First-principles data

amorphous In-Ga-Zn oxide (In:Ga:Zn = 3:2:1), nearest metal to an H on metal at interstitial H (charge -1) / LAK ΔSCF on r2SCAN geometries (remark: not checked against measurements; a learned potential made the glass; without the cell's charged background, about 0.2 eV higher per unit of positive charge; some sites include a lasting rearrangement of the glass; most sites probably have a lower form) / lowest Zn 2p binding energy shift among 7 Zn sites with respect to the Zn average in the defect-free film -0.42 eV / highest zinc 2p binding-energy shift among the 7 sites occupied by zinc, with that element's mean in the defect-free film taken as zero 0.24 eV
(101) surface of α-cristobalite SiO$_2$ with 4.9 Q³ silanols/nm², band of the Si-O stretch of OH bonded to Hf and Si (mixed with the C-C stretch of CH3 bonded to C; one mode per cell) at the reacting site after the step O-H* + Hf(OiPr)4 → O-Hf(OiPr)3* + iPrOH, cell area 1.6 nm² / r2SCAN+rVV10 (remark: such values missed their lab check in r2SCAN+rVV10; the product may have lower forms) / harmonic vibrational frequency 868 cm^-1
monoclinic ZrO$_2$ (P2$_1$/c), C at the O position next to Ga at the Zr position, charge -3, on the O site with 4 Zr at 2.15 to 2.27 Å, atom: C with 1 Ga at 1.95 Å and 3 Zr at 2.18 to 2.21 Å, part of the defect / r2SCAN ΔSCF (remark: such values missed their lab check; less sure, as charge may have moved towards the hole) / C 1s XPS chemical shift vs. interstitial C (q = +4) -11.79 eV / core-hole screening contribution to the C 1s binding-energy shift with respect to the carbon interstitial with charge +4 -1.67 eV
Au on Si's site with added H near the interface of SiO2 on Si(001), 3.6 Å into the Si from interface 1 / HSE06 (remark: one site in one model; this method missed its lab check) / A$_{iso}$(29Si) of the atom with the highest spin population, q = +1 -118.2 MHz
tetragonal SrTiO$_3$, Mg at the Ti position next to an O monovacancy, charge +1, spin 1/2, on the O site with 4 Sr and 2 Ti at a mean 2.49 Å, about C1 symmetry, nucleus: Sr with 11 O at 2.60 to 2.84 Å, 2.6 Å from the atom with the most spin / r2SCAN on HSE06 geometries (remark: this charge is never the stable one; some of the distortion may be the host's own; the isotropic part lacks core polarization) / isotropic ⁸⁷Sr hyperfine coupling constant 5.68 MHz / ⁸⁷Sr anisotropic hyperfine coupling b (A∥ = a + 2b) -0.29 MHz
cubic BN, O at the N position next to S at the N position, charge +1, spin 1/2, about Cs symmetry, nucleus: B with 4 N at 1.55 to 1.58 Å, 2.3 Å from the atom with the most spin, mean of 2 alike / r2SCAN on HSE06 geometries (remark: this charge is never the stable one) / e²qQ/h for ¹¹B -0.37 MHz / net spin within the atom's Voronoi cell 0.022 electrons
clean anatase-TiO$_2$(101) slab, surface Ti atom (bonded to 5 O, and to F of the adsorbate; 0.7 Å below the adsorbate-free surface's top heavy atom; one of 2 alike) beside intact adsorbed MoF6, at a coverage of 0.86/nm² / r2SCAN+rVV10 (remark: at best metastable, as a reacted form is lower) / distance from Ti to its nearest bonded O neighbour 1.82 Å / maximum bond distance r$_{max}$(Ti–O) 2.11 Å / distance from surface Ti to the bonded F atom of the adsorbate 2.06 Å
amorphous phase of In-Ga-Zn-O with 4:1:1 cation stoichiometry, In atom (bonded to 5 O and 1 H; to 6 O without the defect; 2.40 Å from the defect) at an O vacancy holding one H (charge +1; as H on metal; the missing O was bonded to 2 In and 1 Ga; nearest metals Ga at 1.7 Å, In at 2.4 Å, In at 2.6 Å, In at 3.3 Å and In at 3.6 Å) / HSE06 on r2SCAN geometries (remark: such values missed their lab check, which had only other elements; a learned potential made the glass) / ¹¹⁵In NMR quadrupolar coupling parameter C_Q 320 MHz